Crystal & Symmetry & Method & Density [g/cm³] & Energy above competing phases [meV/atom] & Cohesive energy [eV/atom] & States at Fermi level [per eV per atom] \\
\hline
Rh₃Ge & No. 221 & GGA-PBE & 11.15 & 137 & 5.43 & 1.39 \\